Simulation summary

r²SCAN predicts that H_i near the SiO$_2$/Si-strained Si$_{0.75}$Ge$_{0.25}$(001) interface (1.0 Å from interface 2 in a-SiO$_2$, bonded to 1 O for q = +1 and to 1 Si for q = -1) (remark: one site in one model; shallow levels aren't counted; its rebonding leaves an atom further out short of a bond) has a stable charge with the Fermi level at the VBM of Si0.75Ge0.25 of 1 e and a stable charge with the Fermi level at the CBM of Si0.75Ge0.25 of -1 e.